r²SCAN gives Mg7Sn (P-6m2) an area fraction of {0001} facets in the Wulff shape of 22.2 %.
HSE06 without dispersion (on r²SCAN+rVV10's structures) predicts that zinc perrhenate (P-3m1) (scheme: MBD-FI, parts: layers) has an exfoliation energy per unit area from dispersion-uncorrected HSE06 of 2.2 meV Å⁻².
r²SCAN predicts that the (211) surface of CuAl2-type Ta2Ni (I4/mcm) (remark: on (211), next to Ta) has an activation barrier Ea for CH4(ads) dissociation calculated with the r2SCAN functional of 0.59 eV, a kinetic barrier to dissociative adsorption of CH4 gas with the r2SCAN meta-GGA of 0.315 eV, a CH4 dissociated-state energy with the fragments next to each other (r2SCAN meta-GGA) of -0.75 eV and a r2SCAN transition-state energy for CH4 dissociation of 0.31 eV.
r²SCAN+rVV10 gives BaNd2Sc2O7 (P42/mnm) (remark: 4f moments left out) a total magnetic moment per atom of 0.00 μ_B/atom.